{"compound": "cubic PbZrO3", "method": "HSE06", "calculated electronic band gap [eV]": 3.5}
{"compound": "Ga3Se2S", "system": "sheet, +3% biaxial strain in its plane", "method": "PBE", "calculated electronic band gap [eV]": 1.3}